Ba₂CuScO₄ [P4/mmm, #123], species: H2O by DFT-r2SCAN -> energy released on H₂O uptake 1.26 eV per molecule, H₂O mass uptake (step 1) 6.0 %
Fe₅Ga₂Si [I4/mmm, #139], species: H2O by DFT-r2SCAN -> energy released on H₂O uptake 1.87 eV per molecule, H₂O mass uptake (step 1) 1.6 %